| compound | space group | functional | result |
|---|---|---|---|
| Mn₄V₂O₉ | P3̄c1 | DFT (r2SCAN) | net spin moment 0.00 μB/atom |
| SrAl₂HfO₆ | I4̄2m | DFT (r2SCAN) | calculated energy band gap 3.73 eV |